## monoclinic hafnium dioxide, substitutional Al on the Hf site, in its lowest form at each charge
r2SCAN results
remark: not checked against measurements
lowest principal elastic dipole moment at charge -1 and E_F = E_v (positive sign: defect expands the lattice): -14.8 eV
intermediate principal component of the defect elastic dipole in charge state -1, Fermi energy at the valence-band maximum, positive for a defect that expands the host: -4.2 eV
P_max(q = -1, E_F = E_VBM), largest eigenvalue of the elastic dipole tensor (positive = expansion): -0.3 eV

## wurtzite GaN (P63mc), B on Ga's site next to Li on Ga's site, in its lowest form at each charge
r2SCAN results
remark: not checked against measurements
lowest principal elastic dipole moment at charge -1 and E_F = E_v (positive sign: defect expands the lattice): -15.8 eV
intermediate principal component of the defect elastic dipole in charge state -1, Fermi energy at the valence-band maximum, positive for a defect that expands the host: -12.4 eV
P_max(q = -1, E_F = E_VBM), largest eigenvalue of the elastic dipole tensor (positive = expansion): -11.8 eV

## beta-silicon nitride, B–H complex (B_Si–H_i), in its lowest form at each charge
r2SCAN results
remark: the pair may not be bound; not checked against measurements
lowest principal elastic dipole moment at charge -2 and E_F = E_v (positive sign: defect expands the lattice): -8.0 eV
intermediate principal component of the defect elastic dipole in charge state -2, Fermi energy at the valence-band maximum, positive for a defect that expands the host: -0.6 eV
P_max(q = -2, E_F = E_VBM), largest eigenvalue of the elastic dipole tensor (positive = expansion): 6.7 eV

## 4H-silicon carbide (P63mc, hexagonal), P–O complex (P_Si–O_i), in its lowest form at each charge
HSE06 results
remark: not checked against measurements
lowest principal elastic dipole moment at charge -1 and E_F = E_v (positive sign: defect expands the lattice): 7.1 eV
intermediate principal component of the defect elastic dipole in charge state -1, Fermi energy at the valence-band maximum, positive for a defect that expands the host: 9.6 eV
P_max(q = -1, E_F = E_VBM), largest eigenvalue of the elastic dipole tensor (positive = expansion): 13.8 eV

## theta-aluminium oxide (C2/m, monoclinic), N–vacancy complex (N_O–V_Al), in its lowest form at each charge
r2SCAN results
remark: the supercell may bias an open shell's anisotropy; not checked against measurements
lowest eigenvalue of the elastic dipole tensor in charge state 0 (positive for lattice expansion): -3.5 eV
intermediate eigenvalue of the elastic dipole tensor in charge state 0 (positive for lattice expansion): -3.4 eV
highest principal component of the elastic dipole tensor, P_max (charge state 0, positive for expansion of the host): 18.0 eV

## InGaZnO4 (P2/m), Li on Zn's site next to a vacancy of O, with its cations ordered, in its lowest form at each charge
r2SCAN results
remark: not checked against measurements
lowest principal elastic dipole moment at charge -1 and E_F = E_v (positive sign: defect expands the lattice): -5.7 eV
intermediate principal component of the defect elastic dipole in charge state -1, Fermi energy at the valence-band maximum, positive for a defect that expands the host: -4.5 eV
P_max(q = -1, E_F = E_VBM), largest eigenvalue of the elastic dipole tensor (positive = expansion): -2.0 eV

## alpha-quartz silicon dioxide (P3221, trigonal), substitutional Fe on the Si site, in its lowest form at each charge
HSEsol results
remark: the supercell may bias an open shell's anisotropy; not checked against measurements
lowest eigenvalue of the elastic dipole tensor in charge state 0 (positive for lattice expansion): -0.7 eV
intermediate eigenvalue of the elastic dipole tensor in charge state 0 (positive for lattice expansion): 1.0 eV
highest principal component of the elastic dipole tensor, P_max (charge state 0, positive for expansion of the host): 3.8 eV

## diamond cubic Si (Fd-3m), Ir on Si's site, in its lowest form at each charge
DD-r2SCAN results
lowest eigenvalue of the elastic dipole tensor in charge state 0 (positive for lattice expansion): -4.2 eV
intermediate eigenvalue of the elastic dipole tensor in charge state 0 (positive for lattice expansion): -4.2 eV
highest principal component of the elastic dipole tensor, P_max (charge state 0, positive for expansion of the host): 3.3 eV